DFT results

PET-OMat-S (machine-learned potential) run on tetragonal Cu2W3 (I4/mmm) (remark: without LO-TO splitting) finished: highest zone-center phonon frequency = 210 cm-1
r²SCAN run on Ga3Al2N4P (Cm), -2% biaxial strain in the (010) plane (remark: without LO-TO splitting) finished: highest zone-center phonon frequency = 731 cm-1
PET-OMat-S (machine-learned potential) run on cubic Ga7Hg (Fm-3m) (remark: without LO-TO splitting) finished: highest zone-center phonon frequency = 129 cm-1
MACE-MPA-0 (machine-learned potential) run on rhombohedral Pd3Si2 (R-3m), +2.4% biaxial strain in the (0001) plane (remark: without LO-TO splitting) finished: highest zone-center phonon frequency = 312 cm-1